Simulation summary

| crystal | symmetry | theory | result |
|---|---|---|---|
| YScRh4Ga2 | P4/mmm | DFT-r2SCAN | plasma frequency 2.70 eV; rms Fermi velocity 5.53 ×10⁵ m/s; resistivity times mean free path 41.0 ×10⁻¹⁶ Ω m²; lowest plasma frequency 2.47 eV; highest plasma frequency 3.11 eV; resistivity times mean free path along best axis 28.9 ×10⁻¹⁶ Ω m² |
| Rh4MgY3 | R-3m | DFT-r2SCAN | plasma frequency 4.94 eV; rms Fermi velocity 7.31 ×10⁵ m/s; resistivity times mean free path 15.5 ×10⁻¹⁶ Ω m²; lowest plasma frequency 4.86 eV; highest plasma frequency 5.10 eV; resistivity times mean free path along best axis 14.5 ×10⁻¹⁶ Ω m² |
| MnTi6Se2 | P-62m | DFT-r2SCAN | plasma frequency 2.52 eV; rms Fermi velocity 2.51 ×10⁵ m/s; resistivity times mean free path 21.1 ×10⁻¹⁶ Ω m²; lowest plasma frequency 1.82 eV; highest plasma frequency 3.53 eV; resistivity times mean free path along best axis 11.2 ×10⁻¹⁶ Ω m² |
| Sr2ZnSn3 | Pmm2 | DFT-r2SCAN | plasma frequency 3.61 eV; rms Fermi velocity 6.24 ×10⁵ m/s; resistivity times mean free path 24.7 ×10⁻¹⁶ Ω m²; lowest plasma frequency 2.79 eV; highest plasma frequency 4.33 eV; resistivity times mean free path along best axis 17.9 ×10⁻¹⁶ Ω m² |
| Cu3Pd4 | R-3m | DFT-r2SCAN | plasma frequency 4.66 eV; rms Fermi velocity 3.95 ×10⁵ m/s; resistivity times mean free path 11.7 ×10⁻¹⁶ Ω m²; lowest plasma frequency 4.13 eV; highest plasma frequency 5.57 eV; resistivity times mean free path along best axis 9.46 ×10⁻¹⁶ Ω m² |
| Ni2Co | Cmcm | DFT-r2SCAN | plasma frequency 6.77 eV; rms Fermi velocity 4.63 ×10⁵ m/s; resistivity times mean free path 6.90 ×10⁻¹⁶ Ω m²; lowest plasma frequency 6.65 eV; highest plasma frequency 6.83 eV; resistivity times mean free path along best axis 6.45 ×10⁻¹⁶ Ω m² |
| GaNi8As2 | C2/m | DFT-r2SCAN | plasma frequency 3.56 eV; rms Fermi velocity 2.88 ×10⁵ m/s; resistivity times mean free path 12.1 ×10⁻¹⁶ Ω m²; lowest plasma frequency 3.07 eV; highest plasma frequency 3.96 eV; resistivity times mean free path along best axis 10.6 ×10⁻¹⁶ Ω m² |
| Ga3Pt4La2Si | P-4m2 | DFT-r2SCAN | plasma frequency 4.10 eV; rms Fermi velocity 4.90 ×10⁵ m/s; resistivity times mean free path 14.7 ×10⁻¹⁶ Ω m²; lowest plasma frequency 2.32 eV; highest plasma frequency 4.75 eV; resistivity times mean free path along best axis 11.0 ×10⁻¹⁶ Ω m² |
| AuAg2PtBa8 | P2/m | DFT-r2SCAN | plasma frequency 2.02 eV; rms Fermi velocity 2.98 ×10⁵ m/s; resistivity times mean free path 39.5 ×10⁻¹⁶ Ω m²; lowest plasma frequency 1.73 eV; highest plasma frequency 2.26 eV; resistivity times mean free path along best axis 31.8 ×10⁻¹⁶ Ω m² |
| Hf3Ti2Zn3 | Immm | DFT-r2SCAN | plasma frequency 2.69 eV; rms Fermi velocity 3.11 ×10⁵ m/s; resistivity times mean free path 22.3 ×10⁻¹⁶ Ω m²; lowest plasma frequency 1.41 eV; highest plasma frequency 3.15 eV; resistivity times mean free path along best axis 16.1 ×10⁻¹⁶ Ω m² |
| Ta4SiB | P4/mcc | DFT-r2SCAN | plasma frequency 3.79 eV; rms Fermi velocity 4.90 ×10⁵ m/s; resistivity times mean free path 17.3 ×10⁻¹⁶ Ω m²; lowest plasma frequency 2.99 eV; highest plasma frequency 5.02 eV; resistivity times mean free path along best axis 10.2 ×10⁻¹⁶ Ω m² |
| Cu2MnSrBaAs2O2 | I4mm | DFT-r2SCAN | plasma frequency 2.62 eV; rms Fermi velocity 4.03 ×10⁵ m/s; resistivity times mean free path 30.8 ×10⁻¹⁶ Ω m²; lowest plasma frequency 1.11 eV; highest plasma frequency 3.11 eV; resistivity times mean free path along best axis 22.4 ×10⁻¹⁶ Ω m² |
| Al9Rh2La | I41/amd | DFT-r2SCAN | plasma frequency 2.27 eV; rms Fermi velocity 2.93 ×10⁵ m/s; resistivity times mean free path 31.2 ×10⁻¹⁶ Ω m²; lowest plasma frequency 1.75 eV; highest plasma frequency 3.04 eV; resistivity times mean free path along best axis 18.8 ×10⁻¹⁶ Ω m² |
| SrBaAs2 | Cm | r²SCAN+rVV10 | plasma frequency 0.23 eV; rms Fermi velocity 2.05 ×10⁵ m/s; lowest plasma frequency 0.17 eV; highest plasma frequency 0.29 eV |
| Sr2Sn2As2P | C2/m | r²SCAN+rVV10 | plasma frequency 2.73 eV; rms Fermi velocity 6.51 ×10⁵ m/s; resistivity times mean free path 44.0 ×10⁻¹⁶ Ω m²; lowest plasma frequency 1.49 eV; highest plasma frequency 3.73 eV; resistivity times mean free path along best axis 25.6 ×10⁻¹⁶ Ω m² |
| Zn2Pd2Sc | C2/m | DFT-r2SCAN | plasma frequency 4.52 eV; rms Fermi velocity 5.77 ×10⁵ m/s; resistivity times mean free path 15.1 ×10⁻¹⁶ Ω m²; lowest plasma frequency 3.96 eV; highest plasma frequency 4.95 eV; resistivity times mean free path along best axis 13.2 ×10⁻¹⁶ Ω m² |
| Cu2MgLaSi2 | P-3m1 | DFT-r2SCAN | plasma frequency 4.35 eV; rms Fermi velocity 5.91 ×10⁵ m/s; resistivity times mean free path 16.6 ×10⁻¹⁶ Ω m² |
| Rh2LaP2 | P4/nmm | DFT-r2SCAN | plasma frequency 3.24 eV; rms Fermi velocity 3.67 ×10⁵ m/s; resistivity times mean free path 19.0 ×10⁻¹⁶ Ω m²; lowest plasma frequency 2.12 eV; highest plasma frequency 3.68 eV; resistivity times mean free path along best axis 15.2 ×10⁻¹⁶ Ω m² |
| Mn2Se3S | P-3m1 | r²SCAN+rVV10 | plasma frequency 2.04 eV; rms Fermi velocity 3.61 ×10⁵ m/s; resistivity times mean free path 45.5 ×10⁻¹⁶ Ω m²; lowest plasma frequency 2.02 eV; highest plasma frequency 2.05 eV; resistivity times mean free path along best axis 44.2 ×10⁻¹⁶ Ω m² |
| GaAu2Pd5 | I4/mmm | DFT-r2SCAN | plasma frequency 3.98 eV; rms Fermi velocity 3.55 ×10⁵ m/s; resistivity times mean free path 16.1 ×10⁻¹⁶ Ω m²; lowest plasma frequency 3.48 eV; highest plasma frequency 4.21 eV; resistivity times mean free path along best axis 13.9 ×10⁻¹⁶ Ω m² |
| Pt3HfSc2 | Immm | DFT-r2SCAN | plasma frequency 3.92 eV; rms Fermi velocity 4.58 ×10⁵ m/s; resistivity times mean free path 16.5 ×10⁻¹⁶ Ω m²; lowest plasma frequency 2.34 eV; highest plasma frequency 5.18 eV; resistivity times mean free path along best axis 10.6 ×10⁻¹⁶ Ω m² |
| Pt6Sr2BP | R-3m | DFT-r2SCAN | plasma frequency 3.23 eV; rms Fermi velocity 4.80 ×10⁵ m/s; resistivity times mean free path 24.2 ×10⁻¹⁶ Ω m²; lowest plasma frequency 3.20 eV; highest plasma frequency 3.24 eV; resistivity times mean free path along best axis 23.9 ×10⁻¹⁶ Ω m² |
| MoNbSi | P-62m | DFT-r2SCAN | plasma frequency 2.29 eV; rms Fermi velocity 2.97 ×10⁵ m/s; resistivity times mean free path 29.7 ×10⁻¹⁶ Ω m²; lowest plasma frequency 1.84 eV; highest plasma frequency 3.01 eV; resistivity times mean free path along best axis 18.3 ×10⁻¹⁶ Ω m² |
| Rh6LaGe3Si | P-6m2 | DFT-r2SCAN | plasma frequency 3.21 eV; rms Fermi velocity 4.21 ×10⁵ m/s; resistivity times mean free path 21.8 ×10⁻¹⁶ Ω m²; lowest plasma frequency 3.07 eV; highest plasma frequency 3.46 eV; resistivity times mean free path along best axis 19.6 ×10⁻¹⁶ Ω m² |
| HfCr3Cu2Se8 | R-3m | DFT-r2SCAN | plasma frequency 1.94 eV; rms Fermi velocity 3.10 ×10⁵ m/s; resistivity times mean free path 42.6 ×10⁻¹⁶ Ω m²; lowest plasma frequency 1.89 eV; highest plasma frequency 2.02 eV; resistivity times mean free path along best axis 38.1 ×10⁻¹⁶ Ω m² |
| Pr2Li2Ge3 | Cmcm | DFT-r2SCAN | plasma frequency 1.92 eV; rms Fermi velocity 4.35 ×10⁵ m/s; resistivity times mean free path 63.5 ×10⁻¹⁶ Ω m²; lowest plasma frequency 1.36 eV; highest plasma frequency 2.18 eV; resistivity times mean free path along best axis 48.5 ×10⁻¹⁶ Ω m² |
| Al5Ba5Ge | P-6m2 | DFT-r2SCAN | plasma frequency 2.20 eV; rms Fermi velocity 4.69 ×10⁵ m/s; resistivity times mean free path 52.8 ×10⁻¹⁶ Ω m²; lowest plasma frequency 1.93 eV; highest plasma frequency 2.32 eV; resistivity times mean free path along best axis 49.0 ×10⁻¹⁶ Ω m² |
| AlAu3Mn2 | Cmmm | DFT-r2SCAN | plasma frequency 4.21 eV; rms Fermi velocity 5.76 ×10⁵ m/s; resistivity times mean free path 17.3 ×10⁻¹⁶ Ω m²; lowest plasma frequency 3.99 eV; highest plasma frequency 4.37 eV; resistivity times mean free path along best axis 16.6 ×10⁻¹⁶ Ω m² |
| Au4PtBa8 | R-3m | DFT-r2SCAN | plasma frequency 1.73 eV; rms Fermi velocity 3.11 ×10⁵ m/s; resistivity times mean free path 55.4 ×10⁻¹⁶ Ω m²; lowest plasma frequency 1.61 eV; highest plasma frequency 1.97 eV; resistivity times mean free path along best axis 47.3 ×10⁻¹⁶ Ω m² |
| Ru3CoCa2Ge4 | P-4m2 | DFT-r2SCAN | plasma frequency 2.82 eV; rms Fermi velocity 3.06 ×10⁵ m/s; resistivity times mean free path 20.5 ×10⁻¹⁶ Ω m²; lowest plasma frequency 2.62 eV; highest plasma frequency 2.92 eV; resistivity times mean free path along best axis 18.2 ×10⁻¹⁶ Ω m² |
| Ga2Mn2V3 | R-3m | DFT-r2SCAN | plasma frequency 1.69 eV; rms Fermi velocity 3.02 ×10⁵ m/s; resistivity times mean free path 57.1 ×10⁻¹⁶ Ω m²; lowest plasma frequency 1.58 eV; highest plasma frequency 1.74 eV; resistivity times mean free path along best axis 54.1 ×10⁻¹⁶ Ω m² |
| AlInV4N2 | P-6m2 | DFT-r2SCAN | plasma frequency 2.52 eV; rms Fermi velocity 2.41 ×10⁵ m/s; resistivity times mean free path 20.3 ×10⁻¹⁶ Ω m²; lowest plasma frequency 1.14 eV; highest plasma frequency 2.98 eV; resistivity times mean free path along best axis 15.2 ×10⁻¹⁶ Ω m² |